Relaxed structures from a DFT study of Y at the Σ3 (111)[1-10] symmetric tilt grain boundary in bcc Mo

They can include metastable forms and reference structures, such as a clean host or a free molecule. Learned potentials proposed many of the starting structures, and made any amorphous part.

A periodic cell (Mo119Y), relaxed in r2SCAN with the first 20 atoms held:
120
Lattice="8.9117 0 0 4.4559 7.7178 0 0 0 27.8113" pbc="T T T"
Mo 3.343 1.931 0.007
Mo 7.799 1.931 0.007
Mo 5.571 5.79 0.007
Mo 10.027 5.79 0.007
Mo 1.059 0.777 1.217
Mo 5.514 0.777 1.217
Mo 3.287 4.636 1.217
Mo 7.742 4.636 1.217
Mo 5.517 3.34 1.918
Mo 9.973 3.34 1.918
Mo 7.745 7.199 1.918
Mo 12.201 7.199 1.918
Mo 5.622 3.091 25.906
Mo 10.078 3.091 25.906
Mo 7.85 6.95 25.906
Mo 12.306 6.95 25.906
Mo 1.17 0.511 26.603
Mo 5.626 0.511 26.603
Mo 3.398 4.37 26.603
Mo 7.854 4.37 26.603
Mo 3.289 2.059 2.852
Mo 7.744 2.059 2.852
Mo 5.516 5.917 2.852
Mo 9.973 5.917 2.851
Mo 1.068 0.761 3.784
Mo 5.523 0.76 3.784
Mo 3.295 4.621 3.784
Mo 7.752 4.62 3.784
Mo 5.523 3.337 4.669
Mo 9.979 3.337 4.668
Mo 7.751 7.195 4.668
Mo 12.206 7.196 4.668
Mo 3.299 2.045 5.568
Mo 7.751 2.045 5.567
Mo 5.525 5.901 5.569
Mo 9.981 5.903 5.574
Mo 1.072 0.754 6.486
Mo 5.528 0.754 6.489
Mo 3.3 4.613 6.489
Mo 7.757 4.613 6.489
Mo 5.531 3.324 7.395
Mo 9.987 3.322 7.391
Mo 7.757 7.184 7.391
Mo 12.216 7.184 7.391
Mo 3.307 2.037 8.308
Mo 7.758 2.037 8.308
Mo 5.533 5.892 8.307
Mo 9.99 5.893 8.309
Mo 1.079 0.744 9.205
Mo 5.534 0.731 9.214
Mo 3.296 4.61 9.217
Mo 7.774 4.61 9.216
Mo 5.538 3.309 10.101
Mo 9.994 3.314 10.097
Mo 7.774 7.163 10.094
Mo 12.216 7.164 10.096
Mo 3.321 2.027 11.008
Mo 7.756 2.029 11.005
Mo 5.54 5.871 11.011
Mo 9.998 5.877 11.088
Mo 1.091 0.718 11.891
Mo 5.542 0.711 11.966
Mo 3.3 4.594 11.974
Mo 7.785 4.594 11.969
Mo 9.995 3.218 12.671
Mo 5.544 3.295 12.657
Mo 7.725 7.189 12.676
Mo 12.28 7.197 12.674
Mo 3.429 1.989 13.866
Mo 7.729 1.985 13.862
Mo 5.575 5.686 13.866
Mo 10.043 5.773 14.026
Mo 5.612 3.139 15.104
Mo 10.076 3.338 15.117
Mo 7.998 6.9 15.104
Mo 12.139 6.892 15.107
Y 1.15 0.58 15.311
Mo 5.616 0.587 15.878
Mo 3.413 4.408 15.901
Mo 7.821 4.409 15.891
Mo 3.437 1.87 16.793
Mo 7.797 1.872 16.79
Mo 5.617 5.651 16.796
Mo 10.072 5.706 16.881
Mo 5.621 3.123 17.723
Mo 10.073 3.091 17.707
Mo 7.82 7.001 17.71
Mo 12.329 7.003 17.709
Mo 1.165 0.546 18.609
Mo 5.621 0.542 18.623
Mo 3.389 4.408 18.628
Mo 7.853 4.408 18.626
Mo 3.399 1.834 19.511
Mo 7.844 1.833 19.512
Mo 5.621 5.682 19.511
Mo 10.078 5.687 19.512
Mo 5.622 3.111 20.428
Mo 10.078 3.114 20.432
Mo 7.854 6.968 20.431
Mo 12.303 6.968 20.431
Mo 1.168 0.532 21.311
Mo 5.624 0.528 21.334
Mo 3.392 4.394 21.335
Mo 7.855 4.395 21.335
Mo 3.396 1.811 22.246
Mo 7.853 1.811 22.245
Mo 5.625 5.672 22.248
Mo 10.08 5.671 22.257
Mo 10.081 3.089 23.148
Mo 7.848 6.957 23.149
Mo 12.314 6.957 23.148
Mo 5.625 3.094 23.153
Mo 1.167 0.526 24.041
Mo 5.623 0.528 24.04
Mo 3.396 4.384 24.04
Mo 7.851 4.384 24.04
Mo 3.399 1.799 24.969
Mo 7.854 1.799 24.97
Mo 5.627 5.657 24.969
Mo 10.082 5.657 24.963

A periodic cell (Mo119Y), relaxed in r2SCAN with the first 20 atoms held:
120
Lattice="8.9117 0 0 4.4559 7.7178 0 0 0 27.8113" pbc="T T T"
Mo 3.343 1.931 0.007
Mo 7.799 1.931 0.007
Mo 5.571 5.79 0.007
Mo 10.027 5.79 0.007
Mo 1.059 0.777 1.217
Mo 5.514 0.777 1.217
Mo 3.287 4.636 1.217
Mo 7.742 4.636 1.217
Mo 5.517 3.34 1.918
Mo 9.973 3.34 1.918
Mo 7.745 7.199 1.918
Mo 12.201 7.199 1.918
Mo 5.622 3.091 25.906
Mo 10.078 3.091 25.906
Mo 7.85 6.95 25.906
Mo 12.306 6.95 25.906
Mo 1.17 0.511 26.603
Mo 5.626 0.511 26.603
Mo 3.398 4.37 26.603
Mo 7.854 4.37 26.603
Mo 3.287 2.059 2.853
Mo 7.741 2.059 2.853
Mo 5.514 5.917 2.853
Mo 9.97 5.918 2.859
Mo 1.063 0.762 3.781
Mo 5.519 0.762 3.783
Mo 3.292 4.62 3.783
Mo 7.747 4.62 3.782
Mo 5.517 3.338 4.669
Mo 9.973 3.333 4.673
Mo 7.74 7.2 4.674
Mo 12.206 7.2 4.674
Mo 3.289 2.045 5.575
Mo 7.747 2.045 5.575
Mo 5.518 5.906 5.575
Mo 9.974 5.903 5.565
Mo 1.063 0.757 6.51
Mo 5.52 0.751 6.486
Mo 3.287 4.617 6.488
Mo 7.752 4.617 6.487
Mo 5.521 3.326 7.394
Mo 9.977 3.329 7.392
Mo 7.751 7.183 7.391
Mo 12.202 7.182 7.391
Mo 3.3 2.039 8.31
Mo 7.744 2.04 8.311
Mo 5.523 5.89 8.31
Mo 9.977 5.898 8.311
Mo 1.066 0.745 9.214
Mo 5.523 0.74 9.195
Mo 3.29 4.606 9.2
Mo 7.755 4.606 9.198
Mo 5.524 3.315 10.099
Mo 9.982 3.28 10.113
Mo 7.721 7.185 10.116
Mo 12.241 7.183 10.115
Mo 9.983 5.878 10.943
Mo 3.344 2.049 11.028
Mo 7.709 2.048 11.027
Mo 5.526 5.825 11.033
Mo 5.529 0.756 11.918
Mo 3.323 4.576 11.944
Mo 7.734 4.575 11.934
Y 1.08 0.71 12.515
Mo 5.53 3.296 12.716
Mo 9.982 3.481 12.721
Mo 7.932 7.065 12.706
Mo 12.039 7.07 12.714
Mo 10.014 5.807 13.799
Mo 3.426 1.97 13.958
Mo 7.702 1.978 13.956
Mo 5.572 5.694 13.964
Mo 10.063 3.079 15.148
Mo 12.353 7.018 15.149
Mo 5.602 3.133 15.162
Mo 7.761 7.025 15.151
Mo 5.605 0.541 15.845
Mo 1.145 0.568 15.931
Mo 3.362 4.425 15.857
Mo 7.847 4.425 15.854
Mo 10.062 5.702 16.734
Mo 3.389 1.844 16.814
Mo 7.827 1.844 16.811
Mo 5.608 5.684 16.817
Mo 5.609 3.122 17.72
Mo 10.064 3.132 17.73
Mo 7.841 6.98 17.725
Mo 12.287 6.98 17.727
Mo 1.156 0.544 18.618
Mo 5.612 0.53 18.605
Mo 3.373 4.409 18.608
Mo 7.851 4.409 18.607
Mo 3.388 1.829 19.514
Mo 7.839 1.829 19.514
Mo 5.613 5.683 19.514
Mo 10.069 5.688 19.513
Mo 5.615 3.108 20.427
Mo 10.071 3.106 20.432
Mo 7.841 6.968 20.431
Mo 12.3 6.968 20.431
Mo 1.161 0.531 21.335
Mo 5.617 0.53 21.333
Mo 3.388 4.39 21.334
Mo 7.845 4.39 21.333
Mo 10.075 5.668 22.248
Mo 3.393 1.81 22.253
Mo 7.845 1.81 22.253
Mo 5.619 5.667 22.254
Mo 5.621 3.093 23.153
Mo 10.077 3.094 23.155
Mo 7.849 6.952 23.155
Mo 12.304 6.952 23.155
Mo 1.164 0.526 24.038
Mo 5.62 0.524 24.038
Mo 3.391 4.385 24.038
Mo 7.849 4.385 24.038
Mo 3.397 1.798 24.971
Mo 7.852 1.799 24.971
Mo 5.625 5.657 24.97
Mo 10.08 5.657 24.971

A periodic cell (Mo119Y), relaxed in r2SCAN with the first 20 atoms held:
120
Lattice="8.9117 0 0 4.4559 7.7178 0 0 0 27.8113" pbc="T T T"
Mo 3.343 1.931 0.007
Mo 7.799 1.931 0.007
Mo 5.571 5.79 0.007
Mo 10.027 5.79 0.007
Mo 1.059 0.777 1.217
Mo 5.514 0.777 1.217
Mo 3.287 4.636 1.217
Mo 7.742 4.636 1.217
Mo 5.517 3.34 1.918
Mo 9.973 3.34 1.918
Mo 7.745 7.199 1.918
Mo 12.201 7.199 1.918
Mo 5.622 3.091 25.906
Mo 10.078 3.091 25.906
Mo 7.85 6.95 25.906
Mo 12.306 6.95 25.906
Mo 1.17 0.511 26.603
Mo 5.626 0.511 26.603
Mo 3.398 4.37 26.603
Mo 7.854 4.37 26.603
Mo 3.286 2.058 2.849
Mo 7.742 2.057 2.848
Mo 5.514 5.918 2.848
Mo 9.97 5.917 2.848
Mo 1.063 0.761 3.777
Mo 5.52 0.76 3.777
Mo 3.291 4.622 3.777
Mo 7.747 4.621 3.78
Mo 5.518 3.338 4.661
Mo 9.972 3.338 4.66
Mo 7.745 7.195 4.661
Mo 12.201 7.197 4.664
Mo 3.289 2.046 5.555
Mo 7.745 2.045 5.559
Mo 5.517 5.903 5.559
Mo 9.974 5.903 5.559
Mo 1.068 0.759 6.48
Mo 5.514 0.759 6.481
Mo 3.291 4.609 6.48
Mo 7.747 4.614 6.477
Mo 5.522 3.325 7.379
Mo 9.975 3.325 7.38
Mo 7.748 7.185 7.376
Mo 12.204 7.185 7.377
Mo 3.293 2.038 8.31
Mo 7.75 2.036 8.29
Mo 5.519 5.897 8.29
Mo 9.979 5.896 8.29
Mo 1.06 0.743 9.19
Mo 5.526 0.743 9.19
Mo 3.294 4.611 9.19
Mo 7.749 4.606 9.197
Mo 5.534 3.318 10.082
Mo 9.971 3.317 10.086
Mo 7.753 7.158 10.077
Mo 12.208 7.168 10.084
Mo 3.295 2.028 10.969
Mo 7.754 2.005 10.996
Mo 5.5 5.896 10.998
Mo 10.004 5.892 10.997
Mo 1.056 0.726 11.917
Mo 5.541 0.726 11.913
Mo 3.298 4.605 11.928
Mo 7.757 4.584 11.939
Mo 7.756 7.057 12.635
Mo 5.61 3.35 12.661
Mo 9.906 3.346 12.679
Mo 12.21 7.163 12.681
Y 3.338 1.926 13.912
Mo 7.795 1.887 13.904
Mo 5.528 5.815 13.921
Mo 10.061 5.814 13.914
Mo 7.833 6.898 15.14
Mo 12.291 6.987 15.141
Mo 5.687 3.18 15.167
Mo 9.975 3.183 15.185
Mo 1.139 0.546 15.905
Mo 5.619 0.547 15.899
Mo 3.38 4.43 15.908
Mo 7.832 4.417 15.884
Mo 7.835 1.81 16.824
Mo 5.592 5.708 16.828
Mo 10.083 5.711 16.826
Mo 3.383 1.833 16.854
Mo 5.62 3.127 17.742
Mo 10.056 3.128 17.746
Mo 7.838 6.97 17.737
Mo 12.294 6.98 17.739
Mo 1.152 0.539 18.633
Mo 5.619 0.539 18.632
Mo 3.385 4.406 18.634
Mo 7.841 4.399 18.626
Mo 3.387 1.825 19.512
Mo 7.842 1.824 19.532
Mo 5.613 5.686 19.533
Mo 10.072 5.687 19.532
Mo 5.616 3.107 20.444
Mo 10.071 3.107 20.445
Mo 7.844 6.965 20.443
Mo 12.3 6.966 20.445
Mo 1.167 0.533 21.342
Mo 5.613 0.532 21.342
Mo 3.39 4.383 21.342
Mo 7.846 4.389 21.345
Mo 3.392 1.808 22.267
Mo 7.848 1.809 22.264
Mo 5.62 5.668 22.263
Mo 10.076 5.668 22.263
Mo 5.622 3.093 23.162
Mo 10.077 3.093 23.162
Mo 7.85 6.95 23.161
Mo 12.306 6.951 23.158
Mo 1.164 0.524 24.046
Mo 5.621 0.524 24.046
Mo 3.393 4.385 24.046
Mo 7.848 4.383 24.043
Mo 3.397 1.798 24.974
Mo 7.853 1.797 24.974
Mo 5.625 5.657 24.975
Mo 10.081 5.657 24.975

A periodic cell (Mo119Y), relaxed in r2SCAN with the first 20 atoms held:
120
Lattice="8.9117 0 0 4.4559 7.7178 0 0 0 27.8113" pbc="T T T"
Mo 3.343 1.931 0.007
Mo 7.799 1.931 0.007
Mo 5.571 5.79 0.007
Mo 10.027 5.79 0.007
Mo 1.059 0.777 1.217
Mo 5.514 0.777 1.217
Mo 3.287 4.636 1.217
Mo 7.742 4.636 1.217
Mo 5.517 3.34 1.918
Mo 9.973 3.34 1.918
Mo 7.745 7.199 1.918
Mo 12.201 7.199 1.918
Mo 5.622 3.091 25.906
Mo 10.078 3.091 25.906
Mo 7.85 6.95 25.906
Mo 12.306 6.95 25.906
Mo 1.17 0.511 26.603
Mo 5.626 0.511 26.603
Mo 3.398 4.37 26.603
Mo 7.854 4.37 26.603
Mo 3.283 2.068 2.848
Mo 9.967 5.926 2.85
Mo 7.739 2.068 2.851
Mo 5.511 5.926 2.85
Mo 1.063 0.781 3.787
Mo 5.509 0.781 3.787
Mo 3.286 4.63 3.786
Mo 7.742 4.636 3.784
Mo 5.511 3.359 4.675
Mo 9.964 3.359 4.675
Mo 7.738 7.217 4.673
Mo 12.193 7.217 4.667
Mo 3.28 2.072 5.592
Mo 7.736 2.069 5.57
Mo 5.505 5.933 5.57
Mo 9.967 5.933 5.57
Mo 1.046 0.785 6.482
Mo 5.513 0.785 6.482
Mo 7.735 4.647 6.499
Mo 3.279 4.654 6.482
Mo 5.519 3.372 7.397
Mo 9.949 3.372 7.397
Mo 7.734 7.208 7.4
Mo 12.19 7.222 7.392
Mo 3.278 2.079 8.253
Mo 7.733 2.062 8.302
Mo 5.491 5.951 8.302
Mo 9.975 5.951 8.302
Mo 1.04 0.792 9.208
Mo 5.512 0.792 9.206
Mo 3.275 4.664 9.209
Mo 7.732 4.653 9.24
Mo 5.565 3.4 10.099
Mo 9.903 3.398 10.097
Mo 7.732 7.148 10.107
Mo 12.19 7.217 10.106
Y 3.277 2.083 11.124
Mo 7.729 2.084 11.058
Mo 5.503 5.95 11.053
Mo 9.957 5.953 11.055
Mo 7.735 4.652 12.019
Mo 0.976 0.757 12.059
Mo 5.58 0.756 12.061
Mo 3.276 4.735 12.059
Mo 5.545 3.404 12.72
Mo 9.91 3.403 12.714
Mo 7.727 7.18 12.739
Mo 12.188 7.229 12.68
Mo 7.794 1.93 13.984
Mo 5.565 5.786 13.963
Mo 10.02 5.785 13.972
Mo 3.35 1.9 14.072
Mo 5.629 3.052 15.139
Mo 10.085 3.054 15.133
Mo 12.306 6.924 15.117
Mo 7.86 6.916 15.157
Mo 1.161 0.484 15.87
Mo 5.632 0.487 15.882
Mo 3.399 4.364 15.859
Mo 7.854 4.351 15.873
Mo 3.401 1.773 16.802
Mo 7.858 1.774 16.798
Mo 5.625 5.63 16.792
Mo 10.088 5.628 16.797
Mo 5.624 3.069 17.724
Mo 10.083 3.067 17.719
Mo 7.852 6.927 17.731
Mo 12.309 6.927 17.723
Mo 1.173 0.488 18.612
Mo 5.63 0.488 18.613
Mo 3.402 4.349 18.613
Mo 7.857 4.349 18.61
Mo 3.4 1.781 19.517
Mo 7.857 1.78 19.513
Mo 5.627 5.639 19.514
Mo 10.085 5.638 19.513
Mo 5.628 3.067 20.431
Mo 10.082 3.068 20.431
Mo 7.856 6.927 20.432
Mo 12.311 6.927 20.431
Mo 1.171 0.496 21.335
Mo 5.628 0.496 21.335
Mo 3.4 4.356 21.335
Mo 7.855 4.355 21.334
Mo 3.399 1.783 22.251
Mo 7.856 1.783 22.252
Mo 5.628 5.641 22.251
Mo 10.084 5.641 22.251
Mo 5.628 3.072 23.154
Mo 10.084 3.072 23.154
Mo 7.856 6.93 23.154
Mo 12.311 6.931 23.155
Mo 1.169 0.509 24.038
Mo 5.625 0.51 24.038
Mo 3.397 4.369 24.038
Mo 7.853 4.369 24.039
Mo 3.399 1.789 24.974
Mo 7.856 1.789 24.972
Mo 5.627 5.649 24.973
Mo 10.084 5.648 24.972

A periodic cell (Mo119Y), relaxed in r2SCAN with the first 20 atoms held:
120
Lattice="8.9117 0 0 4.4559 7.7178 0 0 0 27.8113" pbc="T T T"
Mo 3.343 1.931 0.007
Mo 7.799 1.931 0.007
Mo 5.571 5.79 0.007
Mo 10.027 5.79 0.007
Mo 1.059 0.777 1.217
Mo 5.514 0.777 1.217
Mo 3.287 4.636 1.217
Mo 7.742 4.636 1.217
Mo 5.517 3.34 1.918
Mo 9.973 3.34 1.918
Mo 7.745 7.199 1.918
Mo 12.201 7.199 1.918
Mo 5.622 3.091 25.906
Mo 10.078 3.091 25.906
Mo 7.85 6.95 25.906
Mo 12.306 6.95 25.906
Mo 1.17 0.511 26.603
Mo 5.626 0.511 26.603
Mo 3.398 4.37 26.603
Mo 7.854 4.37 26.603
Mo 3.282 2.067 2.85
Mo 7.738 2.067 2.85
Mo 5.51 5.926 2.851
Mo 9.966 5.926 2.85
Mo 1.057 0.775 3.785
Mo 5.512 0.775 3.785
Mo 3.284 4.634 3.785
Mo 7.74 4.634 3.784
Mo 5.508 3.356 4.669
Mo 9.963 3.356 4.668
Mo 7.735 7.215 4.668
Mo 12.192 7.215 4.668
Mo 3.278 2.069 5.571
Mo 7.733 2.069 5.571
Mo 5.506 5.928 5.57
Mo 9.96 5.928 5.57
Mo 1.048 0.784 6.487
Mo 5.505 0.784 6.487
Mo 3.276 4.645 6.487
Mo 7.732 4.644 6.488
Mo 5.503 3.361 7.39
Mo 9.959 3.361 7.389
Mo 7.731 7.219 7.392
Mo 12.187 7.219 7.391
Mo 3.273 2.077 8.304
Mo 7.728 2.078 8.307
Mo 5.501 5.938 8.308
Mo 9.956 5.939 8.308
Mo 1.04 0.793 9.21
Mo 5.5 0.793 9.21
Mo 3.27 4.653 9.209
Mo 7.726 4.651 9.213
Mo 5.501 3.356 10.097
Mo 9.956 3.356 10.092
Mo 7.729 7.218 10.104
Mo 12.184 7.216 10.099
Mo 3.269 2.083 11.019
Mo 7.722 2.081 11.032
Mo 5.498 5.943 11.024
Mo 9.951 5.945 11.024
Mo 3.271 4.654 11.938
Mo 1.031 0.783 11.954
Mo 5.512 0.781 11.962
Mo 7.728 4.647 11.952
Mo 5.489 3.369 12.678
Mo 9.956 3.369 12.664
Mo 7.722 7.23 12.687
Mo 12.182 7.215 12.702
Mo 3.325 1.959 13.751
Mo 5.567 5.787 13.844
Mo 7.792 1.928 13.868
Mo 10.017 5.786 13.854
Mo 5.683 3.084 15.098
Mo 10.043 3.085 15.085
Mo 7.864 6.861 15.106
Mo 12.315 6.924 15.139
Mo 1.107 0.452 15.761
Mo 5.7 0.454 15.765
Mo 3.405 4.441 15.763
Mo 7.859 4.358 15.805
Y 3.404 1.782 16.698
Mo 7.864 1.776 16.77
Mo 5.629 5.636 16.766
Mo 10.095 5.633 16.768
Mo 5.693 3.105 17.723
Mo 10.022 3.106 17.718
Mo 7.858 6.863 17.726
Mo 12.312 6.934 17.716
Mo 1.17 0.489 18.616
Mo 5.639 0.49 18.615
Mo 3.405 4.364 18.616
Mo 7.86 4.355 18.583
Mo 7.86 1.768 19.519
Mo 5.615 5.652 19.52
Mo 10.103 5.651 19.519
Mo 3.402 1.787 19.569
Mo 5.643 3.079 20.425
Mo 10.073 3.079 20.424
Mo 7.858 6.916 20.424
Mo 12.313 6.931 20.43
Mo 1.169 0.496 21.34
Mo 5.636 0.496 21.34
Mo 3.402 4.366 21.34
Mo 7.858 4.359 21.323
Mo 3.402 1.785 22.23
Mo 7.858 1.782 22.252
Mo 5.626 5.646 22.251
Mo 10.089 5.645 22.251
Mo 5.63 3.074 23.147
Mo 10.084 3.074 23.147
Mo 7.857 6.932 23.149
Mo 12.313 6.932 23.155
Mo 1.175 0.514 24.036
Mo 5.622 0.514 24.036
Mo 3.398 4.364 24.036
Mo 7.854 4.37 24.038
Mo 3.4 1.79 24.974
Mo 7.856 1.79 24.972
Mo 5.628 5.648 24.972
Mo 10.084 5.648 24.972

A periodic cell (Mo119Y), relaxed in r2SCAN with the first 20 atoms held:
120
Lattice="8.9117 0 0 4.4559 7.7178 0 0 0 27.8113" pbc="T T T"
Mo 3.343 1.931 0.007
Mo 7.799 1.931 0.007
Mo 5.571 5.79 0.007
Mo 10.027 5.79 0.007
Mo 1.059 0.777 1.217
Mo 5.514 0.777 1.217
Mo 3.287 4.636 1.217
Mo 7.742 4.636 1.217
Mo 5.517 3.34 1.918
Mo 9.973 3.34 1.918
Mo 7.745 7.199 1.918
Mo 12.201 7.199 1.918
Mo 5.622 3.091 25.906
Mo 10.078 3.091 25.906
Mo 7.85 6.95 25.906
Mo 12.306 6.95 25.906
Mo 1.17 0.511 26.603
Mo 5.626 0.511 26.603
Mo 3.398 4.37 26.603
Mo 7.854 4.37 26.603
Mo 9.969 5.925 2.85
Mo 3.285 2.066 2.851
Mo 7.74 2.066 2.85
Mo 5.513 5.925 2.851
Mo 1.061 0.774 3.784
Mo 5.516 0.774 3.783
Mo 3.288 4.634 3.784
Mo 7.744 4.634 3.784
Mo 5.513 3.355 4.668
Mo 9.969 3.356 4.669
Mo 7.741 7.214 4.67
Mo 12.197 7.214 4.67
Mo 3.285 2.068 5.57
Mo 7.739 2.068 5.57
Mo 5.512 5.926 5.57
Mo 9.968 5.926 5.57
Mo 1.057 0.784 6.487
Mo 5.513 0.783 6.488
Mo 3.285 4.642 6.488
Mo 7.741 4.642 6.488
Mo 5.513 3.358 7.392
Mo 9.969 3.358 7.391
Mo 7.74 7.218 7.391
Mo 12.197 7.218 7.391
Mo 3.282 2.074 8.306
Mo 7.743 2.074 8.306
Mo 5.512 5.938 8.306
Mo 9.968 5.935 8.309
Mo 1.055 0.791 9.21
Mo 5.511 0.788 9.209
Mo 3.281 4.65 9.21
Mo 7.741 4.65 9.209
Mo 5.514 3.355 10.077
Mo 9.97 3.355 10.096
Mo 7.744 7.213 10.097
Mo 12.196 7.213 10.096
Mo 3.284 2.08 11.031
Mo 7.738 2.081 11.029
Mo 5.512 5.941 11.028
Mo 9.967 5.939 11.036
Mo 1.062 0.781 11.964
Mo 5.517 0.786 11.976
Mo 3.287 4.64 11.968
Mo 7.744 4.639 11.97
Mo 5.511 3.372 12.625
Mo 9.967 3.353 12.656
Mo 7.737 7.222 12.656
Mo 12.201 7.223 12.655
Mo 3.337 1.925 13.89
Mo 7.803 1.926 13.889
Mo 5.571 5.807 13.887
Mo 10.028 5.784 13.899
Mo 5.631 3.063 15.003
Mo 10.086 3.093 15.072
Mo 7.875 6.921 15.07
Mo 12.296 6.92 15.069
Mo 1.172 0.505 15.805
Mo 5.627 0.495 15.778
Mo 3.389 4.373 15.779
Mo 7.864 4.372 15.778
Mo 3.336 1.748 16.713
Mo 7.927 1.746 16.712
Mo 10.087 5.642 16.732
Mo 5.63 5.715 16.712
Y 5.631 3.069 17.686
Mo 10.083 3.078 17.676
Mo 7.856 6.936 17.676
Mo 12.311 6.937 17.676
Mo 5.631 0.422 18.616
Mo 1.176 0.498 18.596
Mo 3.339 4.395 18.614
Mo 7.924 4.396 18.615
Mo 3.378 1.773 19.507
Mo 7.884 1.773 19.51
Mo 10.086 5.647 19.476
Mo 5.63 5.674 19.502
Mo 10.085 3.058 20.431
Mo 7.843 6.941 20.432
Mo 12.328 6.94 20.432
Mo 5.629 3.075 20.494
Mo 1.174 0.5 21.33
Mo 5.629 0.488 21.322
Mo 3.389 4.367 21.321
Mo 7.869 4.368 21.321
Mo 10.085 5.645 22.238
Mo 3.395 1.783 22.254
Mo 7.864 1.783 22.254
Mo 5.629 5.653 22.254
Mo 5.629 3.074 23.126
Mo 10.085 3.073 23.146
Mo 7.856 6.934 23.145
Mo 12.314 6.934 23.146
Mo 1.17 0.512 24.04
Mo 5.626 0.511 24.037
Mo 3.397 4.371 24.036
Mo 7.855 4.37 24.036
Mo 3.403 1.793 24.963
Mo 7.853 1.793 24.963
Mo 5.628 5.645 24.963
Mo 10.084 5.649 24.966

A periodic cell (Mo119Y), relaxed in r2SCAN with the first 20 atoms held:
120
Lattice="8.9117 0 0 4.4559 7.7178 0 0 0 27.8113" pbc="T T T"
Mo 3.343 1.931 0.007
Mo 7.799 1.931 0.007
Mo 5.571 5.79 0.007
Mo 10.027 5.79 0.007
Mo 1.059 0.777 1.217
Mo 5.514 0.777 1.217
Mo 3.287 4.636 1.217
Mo 7.742 4.636 1.217
Mo 5.517 3.34 1.918
Mo 9.973 3.34 1.918
Mo 7.745 7.199 1.918
Mo 12.201 7.199 1.918
Mo 5.622 3.091 25.906
Mo 10.078 3.091 25.906
Mo 7.85 6.95 25.906
Mo 12.306 6.95 25.906
Mo 1.17 0.511 26.603
Mo 5.626 0.511 26.603
Mo 3.398 4.37 26.603
Mo 7.854 4.37 26.603
Mo 3.284 2.066 2.843
Mo 7.741 2.065 2.842
Mo 5.512 5.925 2.842
Mo 9.969 5.925 2.845
Mo 1.061 0.774 3.782
Mo 5.517 0.773 3.781
Mo 3.288 4.633 3.781
Mo 7.746 4.634 3.78
Mo 5.515 3.354 4.653
Mo 9.97 3.355 4.656
Mo 7.742 7.213 4.656
Mo 12.198 7.213 4.657
Mo 3.292 2.07 5.564
Mo 7.736 2.07 5.563
Mo 5.514 5.92 5.562
Mo 9.97 5.926 5.562
Mo 1.059 0.783 6.473
Mo 5.515 0.783 6.477
Mo 3.288 4.64 6.475
Mo 7.742 4.64 6.476
Mo 5.516 3.356 7.4
Mo 9.971 3.353 7.379
Mo 7.74 7.219 7.38
Mo 12.203 7.219 7.38
Mo 3.286 2.072 8.288
Mo 7.744 2.072 8.29
Mo 5.515 5.937 8.283
Mo 9.972 5.931 8.293
Mo 1.058 0.791 9.201
Mo 5.515 0.775 9.208
Mo 3.277 4.651 9.198
Mo 7.753 4.651 9.2
Mo 9.972 3.326 10.069
Mo 5.518 3.355 10.066
Mo 7.732 7.227 10.065
Mo 12.217 7.228 10.068
Mo 3.295 2.069 11.021
Mo 7.736 2.071 11.023
Mo 5.519 5.947 10.998
Mo 9.975 5.927 11.012
Mo 5.519 0.717 11.923
Mo 1.065 0.777 11.911
Mo 3.201 4.689 11.886
Mo 7.829 4.687 11.891
Mo 9.972 3.339 12.682
Mo 7.767 7.205 12.678
Mo 12.192 7.209 12.683
Y 5.5 3.444 12.873
Mo 10.021 5.78 13.92
Mo 3.194 1.828 13.982
Mo 7.923 1.84 13.968
Mo 5.569 6.104 13.989
Mo 10.071 3.112 15.141
Mo 7.86 6.942 15.14
Mo 12.269 6.938 15.146
Mo 5.632 2.978 15.302
Mo 3.401 4.367 15.85
Mo 7.838 4.372 15.847
Mo 1.156 0.523 15.908
Mo 5.612 0.469 15.877
Mo 3.372 1.784 16.818
Mo 7.869 1.781 16.821
Mo 5.617 5.643 16.788
Mo 10.07 5.645 16.806
Mo 10.074 3.092 17.735
Mo 7.844 6.934 17.732
Mo 12.299 6.932 17.735
Mo 5.617 3.076 17.753
Mo 1.165 0.496 18.629
Mo 5.621 0.495 18.627
Mo 3.391 4.361 18.618
Mo 7.849 4.361 18.619
Mo 3.392 1.788 19.523
Mo 7.85 1.789 19.523
Mo 5.621 5.646 19.517
Mo 10.076 5.649 19.524
Mo 10.077 3.075 20.437
Mo 7.849 6.934 20.438
Mo 12.306 6.934 20.438
Mo 5.621 3.075 20.457
Mo 1.166 0.502 21.34
Mo 5.622 0.503 21.343
Mo 3.395 4.362 21.338
Mo 7.85 4.362 21.34
Mo 3.391 1.786 22.259
Mo 7.856 1.786 22.259
Mo 10.079 5.646 22.257
Mo 5.623 5.65 22.258
Mo 5.624 3.075 23.153
Mo 10.081 3.077 23.158
Mo 7.853 6.933 23.158
Mo 12.307 6.933 23.158
Mo 1.167 0.512 24.044
Mo 5.622 0.513 24.042
Mo 3.395 4.372 24.043
Mo 7.85 4.371 24.043
Mo 3.398 1.791 24.973
Mo 7.853 1.791 24.971
Mo 5.626 5.649 24.973
Mo 10.082 5.65 24.975
